Calculated properties

Q: What does PBE give for Hf<sub>5</sub>Zr<sub>3</sub>Si<sub>8</sub> (C2)?
A: The ΔE<sub>f</sub> is -0.86 eV atom⁻¹.

Q: What does r2SCAN give for an atomically thin sheet of Sb<sub>2</sub>SeTe<sub>2</sub> (biaxially strained in plane by +4.8%)?
A: The elastic strain energy is 35.81 meV atom⁻¹ and the mean in-plane stress (σ<sub>xx</sub> + σ<sub>yy</sub>)/2 (negative in compression) is 3.528 N/m.

Task: estimate the PBEsol result for Pd<sub>3</sub>Cu<sub>3</sub>Sn<sub>2</sub> (Pmm2).
Answer: volume per atom 14.8 Å³/atom

Experiment gives YAu2 (I4/mmm) a = 3.691, c = 8.959 Å (MoSi2 type).
Task: estimate the PBE result for YAu<sub>2</sub> (I4/mmm).
Answer: mass density 12.59 g cm⁻³, avg. NN distance r<sub>NN</sub> 3.005 Å, lattice parameter along the a axis 3.749 Å, c lattice constant 9.062 Å and ⟨d<sub>NN</sub>⟩ (Au site, 10-fold coordination) 3.047 Å

Task: estimate the PBE+U result for Sb<sub>2</sub>VMoO<sub>8</sub> (Pc).
Answer: ΔE<sub>f</sub> -1.91 eV atom⁻¹

Task: estimate the PBE result for Fe<sub>4</sub>CdB<sub>4</sub>Pb (Cmmm).
Answer: density of states within about 0.2 eV of the Fermi energy 0.568 states/eV per atom, spin polarization around the Fermi energy 0.69 % and max. atomic spin moment m<sub>s</sub> 1.164 Bohr magnetons

Q: What does r2SCAN give for ZrTiCl<sub>8</sub> (P2) (+0.5% (001) biaxial strain) (remark: doubtful)?
A: The average electron effective mass is 5.59 m₀.

Q: What does MACE-MPA-0 (machine-learned potential) give for MgAl<sub>2</sub>HfO<sub>6</sub> (I-42m)?
A: The lowest optical phonon frequency at Γ (imaginary shown as negative) is -298.6 cm^-1.

Q: What does PBE give for WCrO<sub>6</sub> (Cmm2)?
A: The volume per atom is 13.6 Å³/atom.

Q: What does PBE give for HfSiC<sub>2</sub> (P6<sub>3</sub>mc) (P3m1 ordered phase, 50% dissimilar pairs)?
A: The mass density is 7.224 g cm⁻³ and the avg. NN distance r<sub>NN</sub> is 1.976 Å.

Task: estimate the PBEsol result for BeZnSe<sub>2</sub> (P3m1).
Answer: lowest optical phonon frequency at Γ (imaginary shown as negative) 71.45 cm^-1, one-third of the trace of the high-frequency dielectric tensor 6.604, directionally averaged long-wavelength refractive index 2.570 and Δn (n<sub>e</sub> − n<sub>o</sub>) 0.067

Measurements on SnO (tetragonal, P4/nmm) find a density of 6.446 g/cm³.
Task: estimate the rVV10 result for SnO (Cmce).
Answer: lattice parameter along the a axis 4.619 Å, b 5.316 Å, c lattice constant 12.24 Å, mass density 5.956 g cm⁻³, avg. NN distance r<sub>NN</sub> 2.183 Å and shortest Sn–X distance (X any atom) 2.183 Å

Task: estimate the PBE result for CdCu<sub>2</sub>O<sub>3</sub> (Cm).
Answer: volume per atom 13.0 Å³/atom

Q: What does PET-OMAD-S (machine-learned potential) give for Cd<sub>2</sub>TiSnO<sub>6</sub> (R3) (-1% (0001) biaxial strain)?
A: The elastic strain energy is 2.295 meV atom⁻¹ and the average in-plane stress (σ<sub>xx</sub> + σ<sub>yy</sub>)/2 (tensile > 0) is -2.962 GPa.

Task: estimate the PBE+U result for Sr<sub>3</sub>InMnO<sub>6</sub> (C2/c).
Answer: max. atomic spin moment m<sub>s</sub> 3.830 Bohr magnetons

Task: estimate the PBEsol result for Hf2ZrNbO8 (P-4m2) (-1.2% biaxial strain in the (001) plane) (remark: doubtful: the average over energy may be far from the value at the Fermi level itself, and can even change the other way).
Answer: density of states within about 0.4 eV of the Fermi energy 0.267 states/eV per atom